Computed values

formula; system; functional; remark; result
low-density a-InGaZnO4 model with ρ = 4.75 g·cm⁻³; "In atom (bonded to 5 O; to 6 O without the defect; 2.53 Å from the defect) at an O vacancy (charge 0; the missing O was bonded to 3 In and 1 Ga; nearest metals In at 1.6 Å, In at 2.2 Å, In at 2.5 Å, Ga at 2.6 Å and Zn at 3.4 Å)"; HSE06 on r²SCAN geometries; "such values missed their lab check, which had only other elements; a learned potential made the glass"; ¹¹⁵In NQCC (C_Q) 168 MHz
amorphous In-Ga-Zn oxide (In:Ga:Zn = 10:1:1); "In atom (bonded to 5 O; 3.79 Å from the defect) at an O vacancy (charge +2; the missing O was bonded to 4 In; nearest metals In at 2.1 Å, In at 2.3 Å, In at 2.7 Å, In at 2.9 Å and In at 3.2 Å)"; LAK on r²SCAN geometries; "such values missed their lab check, which had only other elements; a learned potential made the glass"; ¹¹⁵In NQCC (C_Q) 312 MHz
non-crystalline In–Ga–Zn oxide with [In]:[Ga]:[Zn] = 2:2:1; "In atom (neighbours O at 2.13, 2.14, 2.16, 2.22 and 2.25 Å; H at 1.87 Å; nearest metal Ga at 3.07 Å; 1.87 Å from the defect) at interstitial H (charge -1; as H on metal; nearest metals In at 1.9 Å, In at 2.0 Å, In at 2.8 Å, In at 3.1 Å and In at 3.4 Å)"; LAK on r²SCAN geometries; "such values missed their lab check, which had only other elements; a learned potential made the glass; usually not the lowest form at this charge; the sign means little, as η is near 1"; "¹¹⁵In NQCC (C_Q) 119 MHz; asymmetry parameter of the nuclear quadrupole interaction 0.93"
a-InGaO (In:Ga = 3:1); "In atom (bonded to 6 O; 3.19 Å from the defect) at an O vacancy holding one H (charge -1; as H on metal; the missing O was bonded to 1 In and 2 Ga; nearest metals Ga at 1.7 Å, Ga at 1.9 Å, In at 2.0 Å, In at 3.2 Å and Ga at 3.2 Å)"; LAK on r²SCAN geometries; "such values missed their lab check, which had only other elements; a learned potential made the glass; it may ionize in a larger cell; metals trap two of the electrons, and in HSE06 such forms are almost never as stable as charge +1"; ¹¹⁵In NQCC (C_Q) -278 MHz